{"compound": "RbInTe2", "space_group": "R-3m", "method": "AFQMC on cohesion (with the RPA's size correction)", "AFQMC cohesive energy [eV per atom]": 2.79, "relative correlation contribution to the cohesive energy [%]": 49}
{"compound": "wurtsalt ZnZrN2", "space_group": "P3m1", "method": "AFQMC on cohesion (with the RPA's size correction)", "AFQMC cohesive energy [eV per atom]": 5.44, "relative correlation contribution to the cohesive energy [%]": 44}
{"compound": "Li2SnCl6", "space_group": "P-31m", "method": "AFQMC on cohesion (with the RPA's size correction)", "AFQMC cohesive energy [eV per atom]": 3.19, "relative correlation contribution to the cohesive energy [%]": 34.8}
{"compound": "tetragonal BeSeO4", "space_group": "I-4", "method": "AFQMC on cohesion (with the RPA's size correction)", "AFQMC cohesive energy [eV per atom]": 4.349, "relative correlation contribution to the cohesive energy [%]": 47}
{"compound": "BaCa2Cl6", "space_group": "P-31m", "method": "AFQMC on cohesion (with the RPA's size correction)", "AFQMC cohesive energy [eV per atom]": 4.323, "relative correlation contribution to the cohesive energy [%]": 20}
{"compound": "tetragonal AlAsO4", "space_group": "I-4", "method": "AFQMC on cohesion (with the RPA's size correction)", "AFQMC cohesive energy [eV per atom]": 5.18, "relative correlation contribution to the cohesive energy [%]": 39.1}
{"compound": "monoclinic NaBaBO3", "space_group": "C2/m", "method": "AFQMC on cohesion (with the RPA's size correction)", "AFQMC cohesive energy [eV per atom]": 5.642, "relative correlation contribution to the cohesive energy [%]": 30}
{"compound": "hexagonal Li5PS", "space_group": "P63/mmc", "method": "AFQMC on cohesion (with the RPA's size correction)", "AFQMC cohesive energy [eV per atom]": 3.17, "relative correlation contribution to the cohesive energy [%]": 34}
{"compound": "tetragonal Be2GeSiN4", "space_group": "I-4", "method": "AFQMC on cohesion (with the RPA's size correction)", "AFQMC cohesive energy [eV per atom]": 5.50, "relative correlation contribution to the cohesive energy [%]": 36.5}
{"compound": "rhombohedral GaF3", "method": "AFQMC on cohesion (with the RPA's size correction)", "AFQMC cohesive energy [eV per atom]": 4.252, "relative correlation contribution to the cohesive energy [%]": 29, "lab value": "cohesive energy 4.35 eV per atom (heats of formation)"}
{"compound": "tetragonal Li2MgGeTe4", "space_group": "I-4", "method": "AFQMC on cohesion (with the RPA's size correction)", "AFQMC cohesive energy [eV per atom]": 3.046, "relative correlation contribution to the cohesive energy [%]": 40}
{"compound": "NaCaYCdF8", "space_group": "I-4m2", "method": "AFQMC on cohesion (with the RPA's size correction)", "AFQMC cohesive energy [eV per atom]": 4.93, "relative correlation contribution to the cohesive energy [%]": 24}
{"compound": "tetragonal Sr2ZnP2", "space_group": "I4/mmm", "method": "AFQMC on cohesion (with the RPA's size correction)", "AFQMC cohesive energy [eV per atom]": 3.309, "relative correlation contribution to the cohesive energy [%]": 41}
{"compound": "tetragonal CuGaSnSe4", "space_group": "I-4", "method": "AFQMC on cohesion (with the RPA's size correction)", "AFQMC cohesive energy [eV per atom]": 3.44, "relative correlation contribution to the cohesive energy [%]": 49.6}
{"compound": "rhombohedral InGaAsP", "space_group": "R3m", "method": "AFQMC on cohesion (with the RPA's size correction)", "AFQMC cohesive energy [eV per atom]": 3.354, "relative correlation contribution to the cohesive energy [%]": 49}
{"compound": "cubic SrF2", "method": "AFQMC on cohesion (with the RPA's size correction)", "AFQMC cohesive energy [eV per atom]": 5.37, "relative correlation contribution to the cohesive energy [%]": 23.6, "lab value": "cohesive energy 1534 kJ/mol (atomization energy of the solid, per formula unit)"}
{"compound": "orthorhombic Sc2TeSe2", "space_group": "Immm", "method": "AFQMC on cohesion (with the RPA's size correction)", "AFQMC cohesive energy [eV per atom]": 4.785, "relative correlation contribution to the cohesive energy [%]": 36}
{"compound": "hexagonal AgAlO2", "space_group": "P63/mmc", "method": "AFQMC on cohesion (with the RPA's size correction)", "AFQMC cohesive energy [eV per atom]": 5.15, "relative correlation contribution to the cohesive energy [%]": 38}
{"compound": "orthorhombic Mg2AsN3", "space_group": "Cmc21", "method": "AFQMC on cohesion (with the RPA's size correction)", "AFQMC cohesive energy [eV per atom]": 4.14, "relative correlation contribution to the cohesive energy [%]": 50}
{"compound": "tetragonal CdGa2SiAs4", "space_group": "I-42m", "method": "AFQMC on cohesion (with the RPA's size correction)", "AFQMC cohesive energy [eV per atom]": 3.241, "relative correlation contribution to the cohesive energy [%]": 51}
{"compound": "PbMgO3", "space_group": "R3c", "method": "AFQMC on cohesion (with the RPA's size correction)", "AFQMC cohesive energy [eV per atom]": 4.50, "relative correlation contribution to the cohesive energy [%]": 47.9}
{"compound": "tetragonal ZrSiO4", "space_group": "I41/amd", "method": "AFQMC on cohesion (with the RPA's size correction)", "AFQMC cohesive energy [eV per atom]": 7.12, "relative correlation contribution to the cohesive energy [%]": 30}
{"compound": "cubic Cs2SiCl6", "space_group": "Fm-3m", "method": "AFQMC on cohesion (with the RPA's size correction)", "AFQMC cohesive energy [eV per atom]": 3.47, "relative correlation contribution to the cohesive energy [%]": 34.4}
{"compound": "Cs3AgF6", "space_group": "I4/mmm", "method": "AFQMC on cohesion (with the RPA's size correction)", "AFQMC cohesive energy [eV per atom]": 3.24, "relative correlation contribution to the cohesive energy [%]": 42.8}